We ran DFT (r2SCAN) on GdRb4Cs3O5 [P1, No. 1] and found that its formation energy is -1.62 eV per atom. When Al4SrLiO6N [P31c, No. 159] is calculated with DFT (r2SCAN), the formation energy is -2.89 eV per atom. When Lu3SbSe6 [Fdd2, No. 43] is calculated with r2SCAN+rVV10, the formation energy is -1.62 eV per atom. We ran DFT (r2SCAN) on Cu11Sb3 [Amm2] and found that its formation energy is 0.09 eV per atom. We ran hybrid DFT (HSE06) on HfCeN2 [R-3m, No. 166] and found that its formation energy is -1.73 eV per atom. When In2Ta2C [P-3m1, No. 164] is calculated with DFT (r2SCAN), the formation energy is -0.23 eV per atom. We ran DFT (r2SCAN) on GaScRa2O5 [Cmcm, No. 63] and found that its formation energy is -2.95 eV per atom. When Pd2La [Fd-3m, No. 227] is calculated with DFT (r2SCAN), the formation energy is -0.81 eV per atom. We ran DFT (r2SCAN) on Ti2GaC MAX phase [P63/mmc] and found that its formation energy is -0.85 eV per atom. When CdRb2Br6 [P21/c, No. 14] is calculated with r2SCAN+rVV10, the formation energy is -1.25 eV per atom. When ZrBa3O5 [I4/mcm, No. 140] is calculated with DFT (r2SCAN), the formation energy is -3.10 eV per atom. When AgBaAs [P63/mmc, No. 194] is calculated with DFT (PBE), the formation energy is -0.81 eV per atom.